DFT results

With HSE, we obtain for AsSr (Immm) a calculated band gap of 0.4 eV.
Calculations on the (10-11) facet of Ag14Ba2Cu3 (R-3m) with r²SCAN yield a surface energy of 0.8 J/m2.
Calculations on GaO4Ta (I41md) with r²SCAN yield a density of 8.03 g/cm³, an energy above competing phases of 40 meV/atom and a cohesive energy of 6.34 eV/atom.
With r²SCAN, we obtain for the (0001) facet of Al2PdRh (R-3m) a surface energy of 1.6 J/m2.